Computed values

[GGA-PBEsol] CdMnSeTe in R3m, rhombohedral (remark: not the ground state): largest on-site spin moment = 4.298 Bohr magnetons